Crystal; Space group; Case; Method; min. optical phonon freq. at Γ (imag. as negative) [cm⁻¹]
RuCo2Ga; Fm-3m; -; DFT-PBEsol; 176.8
In4NP3; R3m, no. 160; (0001) in-plane biaxial strain of +3%; DFT (r2SCAN); 43.40
Ba4RhAsBrCl; P2/m, no. 10; -; DFT-PBEsol; 34.75
Fe5SiAs; P4/mmm; -; DFT-PBEsol; 103.5